Compound  Symmetry  Functional  Result
triclinic RuBe₈Cd₁₅O₂₄  P1  DFT (r2SCAN)  max. atomic moment 2.30 μ_B; magnetization 0.00 T; magnetic energy difference ΔE = E_other − E_FM (lowest-energy other order) -3 meV per magnetic atom
tetragonal ZnMgSe₂  P4̄m2  r2SCAN+rVV10  calculated min. direct gap 2.43 eV
tetragonal Sn₃Ge  P4̄m2  DFT (r2SCAN)  cell volume per atom 32.0 Å3/atom
anti-Th3P4-type Y₄Sb₃  -  DFT (r2SCAN)  formation enthalpy -1.19 eV/atom